First-principles data

Compound  Space group  Case  Functional  Shear modulus (Hill average) [GPa]  Young's modulus (Hill average) [GPa]  Poisson's ratio (Hill average)  Longitudinal speed of sound in a polycrystal [km/s]  Transverse speed of sound in a polycrystal [km/s]  Elastic Debye temperature [K]
BaSrRuNbO6  R-3m  2/2 superlattice  SevenNet-l3i5 (machine-learned potential)  68.27  180.4  0.321  6.402  3.285  459.9
Ru2CuAl3  Cmmm  -  PET-OMat-S (machine-learned potential)  97.52  245.4  0.258  6.467  3.691  514.1